Simulation summary

formula & symmetry & system & functional & remark & result \\
\hline
cubic AlRh & Pm-3m & freestanding 0.42 nm (110) film, 2 atomic layers & RPBE on rescaled r2SCAN geometries & - & density of states at the Fermi level 0.558 states/(eV atom) \\
cubic CoSi2 & Fm-3m & freestanding 1.84 nm (111) film, 18 atomic layers, both faces Si-terminated and cut 0.77 Å above the next Co layer & DFT (r2SCAN) & - & density of states at the Fermi level 0.480 states/(eV atom) \\
hexagonal Si3Ti5 & P63/mcm & antisite mixing between the sublattices, long-range order parameter 0.76, where 1 is ordered and 0 random & DFT (PBEsol) & - & density of states at the Fermi level 0.79 states/(eV atom); energy above the perfect crystal 0.230 eV/atom \\
cubic W & Im-3m & suspended 0.62 nm diameter [100]-oriented nanowire, 6 atoms per repeat & PBEsol on rescaled r2SCAN geometries & - & density of states at the Fermi level 1.26 states/(eV atom) \\
hexagonal Ru & P63/mmc & freestanding 1.71 nm (0001) film, 8 atomic layers & PBEsol on rescaled r2SCAN geometries & - & density of states at the Fermi level 0.959 states/(eV atom) \\
hexagonal NTa & P-6m2 & randomly distributed H_N substitutional defects, 2.9 per 100 lattice sites, or 6% of the N sites & DFT (PBEsol) & - & density of states at the Fermi level 0.23 states/(eV atom) \\
cubic Ta & Im-3m & freestanding 0.7 nm (110) film, 3 atomic layers, with 6.5 Cl atoms/nm² adsorbed in an ordered layer on the top face & DFT (r2SCAN) & - & density of states at the Fermi level (per atom of the conductor) 1.12 states/(eV atom) \\
cubic Mo & Im-3m & suspended 1.71 nm diameter [110]-oriented nanowire, 65 atoms per repeat & PBEsol on rescaled r2SCAN geometries & - & density of states at the Fermi level 0.682 states/(eV atom) \\
tetragonal AsNb & I41md & freestanding 0.59 nm (001) film, 4 atomic layers, unlike faces with the top one Nb-terminated, with 8.3 N atoms/nm² adsorbed in an ordered layer on the top face & RPBE on rescaled r2SCAN geometries & - & density of states at the Fermi level (per atom of the conductor) 1.22 states/(eV atom) \\
AuAl2 & Fm-3m & antisite disorder, long-range order parameter 0.74, where 1 is ordered and 0 random & DFT (PBEsol) & - & density of states at the Fermi level 0.30 states/(eV atom); energy above the perfect crystal 0.137 eV/atom \\
cubic Cu & Fm-3m & randomly distributed P_Cu substitutional defects, 12.0 per 100 lattice sites & r2SCAN on PBEsol geometries & - & density of states at the Fermi level 0.28 states/(eV atom) \\
cubic AlCo & Pm-3m & suspended 1.31 nm diameter [110]-oriented nanowire, 48 atoms per repeat, as Al24Co24 & DFT (PBEsol) & - & density of states at the Fermi level 0.563 states/(eV atom) \\
hexagonal CW & P-6m2 & randomly located tungsten vacancy defects (V_W), 11.8 per 100 lattice sites, or 24% of the W sites & LDA on PBEsol geometries & some light atoms bonded to each other; not fully relaxed & density of states at the Fermi level 0.32 states/(eV atom) \\
cubic Au & Fm-3m & freestanding 1.24 nm (100) film, 6 atomic layers & PBEsol + non-self-consistent spin-orbit coupling on rescaled r2SCAN geometries & - & density of states at the Fermi level 0.317 states/(eV atom) \\
cubic AlRu & Pm-3m & suspended 0.96 nm diameter [111]-oriented nanowire, 28 atoms per repeat, as Al14Ru14 & DFT (r2SCAN) & magnetic here, unlike the bulk, perhaps spuriously; functionals differ widely on its moments & density of states at the Fermi level 0.712 states/(eV atom) \\
cubic AlIr & Pm-3m & freestanding 0.64 nm (110) film, 3 atomic layers, with 7.9 O atoms/nm² adsorbed in an ordered layer on the top face & RPBE on rescaled r2SCAN geometries & - & density of states at the Fermi level (per atom of the conductor) 0.479 states/(eV atom) \\
hexagonal NbSi2 & P6222 & antisite mixing between the sublattices, long-range order parameter 0.76, where 1 is ordered and 0 random & LDA on PBEsol geometries & - & density of states at the Fermi level 0.38 states/(eV atom); energy above the perfect crystal 0.243 eV/atom \\
cubic NTi & Fm-3m & randomly distributed Al_Ti substitutional defects, 12.0 per 100 lattice sites, or 24% of the Ti sites & r2SCAN on PBEsol geometries & - & density of states at the Fermi level 0.31 states/(eV atom) \\
cubic Ir & Fm-3m & suspended 0.63 nm diameter [110]-oriented nanowire, 6 atoms per repeat & RPBE on rescaled r2SCAN geometries & the relaxation wasn't fully converged; functionals differ widely on its moments & density of states at the Fermi level 1.46 states/(eV atom) \\
cubic NiSi2 & Fm-3m & suspended 0.43 nm diameter [100]-oriented nanowire, 6 atoms per repeat, as Ni2Si4 & DFT (r2SCAN) & partly reconstructed from the ideal cut & density of states at the Fermi level (broadened, with the Fermi level inside its gap) 0.0529 states/(eV atom) \\
cubic Rh & Fm-3m & freestanding 2.29 nm (110) film, 17 atomic layers & DFT (r2SCAN) & magnetic here, unlike the bulk, perhaps spuriously; functionals differ widely on its moments & density of states at the Fermi level 1.29 states/(eV atom) \\
tetragonal NbP & I41md & suspended 0.66 nm diameter [110]-oriented nanowire, 10 atoms per repeat, as Nb5P5 & PBEsol + non-self-consistent spin-orbit coupling on rescaled r2SCAN geometries & partly reconstructed from the ideal cut & density of states at the Fermi level 0.498 states/(eV atom) \\
cubic CTi & Fm-3m & randomly distributed Si_Ti substitutional defects, 12.0 per 100 lattice sites, or 24% of the Ti sites & LDA on PBEsol geometries & - & density of states at the Fermi level 0.17 states/(eV atom) \\
trigonal NTa2 & P-3m1 & randomly distributed Si_Ta substitutional defects, 3.0 per 100 lattice sites, or 5% of the Ta sites & DFT (PBEsol) & many defects may have changed form on relaxing & density of states at the Fermi level 0.38 states/(eV atom) \\